Hf-Rh-Ga compound HfRh2Ga [I4/mmm, no. 139] by PET-OMat-S (machine-learned potential) → B0 188 GPa
O4 S2 Ti3 [C2/m, no. 12] by rVV10 → V/N 15.5 Å³ per atom